Computed values

1. BOF (boron oxyfluoride) in #61: r2SCAN meta-GGA shear modulus 36 GPa, Young's modulus 81 GPa
2. PtGa5 in I4/mcm, (310) surface: r2SCAN meta-GGA work function 4.5 eV
3. ZnSiS3 (201) in #136: r2SCAN meta-GGA (remark: perhaps lowered by a distortion) surface energy 0.3 J/m²
4. Lu2Pb4O7 in #39, no spin: r2SCAN meta-GGA density 8.61 g/cm³, cohesive energy 5.27 eV/atom
5. TiS2 (titanium disulfide) in #64: rev-vdW-DF2 net moment 0.0 μB per atom
6. ZrRh2NiO6 in #146: HSE06 hybrid DFT calculated band gap 3.4 eV
7. TiTc2Si in Fm-3m: r2SCAN meta-GGA density 8.22 g/cm³, energy above competing phases 110 meV/atom, cohesive energy 6.06 eV/atom, states at Fermi level 0.95 per eV per atom
8. Sb2Te3 in Pnma, carriers: electrons: HSE06 with spin-orbit coupling where it matters, at 300 K density-of-states mass of the electrons in HSE06 1.35 mₑ